DFT results

am-InGaZnO4, O atom (neighbours Ga at 1.88 Å (which has 5 O), Zn at 2.00 Å (5 O), In at 2.10 Å (5 O), In at 2.17 Å (5 O)), non-defective cell, melt-quench realization 1, spectrum broadened by 1 eV, photon energies calibrated using the experimental ZnO peak by r2SCAN with a full core hole (remark: such values missed their lab check; a learned potential made the glass) → onset of the O K-edge absorption (where the cross-section reaches 0.25 Mb) 532.52 eV, centroid of the O K-edge absorption (over 528 to 548 eV) 538.91 eV, peak energy of the O K-edge absorption (1st of 3 peaks) 533.8 eV, peak energy of the O K-edge absorption (2nd of 3 peaks) 537.5 eV, peak energy of the O K-edge absorption (3rd of 3 peaks) 538.9 eV